Calculated properties

ZnO, vacant oxygen site complexed with lithium substituting for zinc, in its lowest form at each charge
functional: hybrid DFT (HSE06)
remark: a charge isn't stable at this strain; not checked against measurements
ΔE_form (+2% biaxial strain, (001) plane, q = -1, E_F at VBM): 138 meV

alpha-quartz SiO2 (space group P3221, no. 154), native oxygen interstitial, in its lowest form at each charge
functional: hybrid DFT (HSE06)
remark: the supercell may bias an open shell's anisotropy; it may have changed its form; not checked against measurements
ΔE_form (+2% biaxial strain, (001) plane, q = -1, E_F at VBM): -320 meV

GaN, fluorine interstitial, in its lowest form at each charge
functional: hybrid DFT (HSE06)
remark: it may have changed its form; not checked against measurements
ΔE_form (+2% biaxial strain, (001) plane, q = +1, E_F at VBM): -73 meV

monoclinic HfO2 (space group P21/c), N on O's site next to interstitial Li, in its lowest form at each charge
functional: hybrid DFT (HSE06)
remark: the pair may not be bound; the supercell may bias an open shell's anisotropy; it may have changed its form; not checked against measurements
ΔE_form (+2% biaxial strain, (001) plane, q = +3, E_F at VBM): -300 meV

4H-SiC (space group P63mc), Au on Si's site, in its lowest form at each charge
functional: hybrid DFT (HSE06)
remark: it may have changed its form; not checked against measurements
ΔE_form (+2% biaxial strain, (001) plane, q = +1, E_F at VBM): -338 meV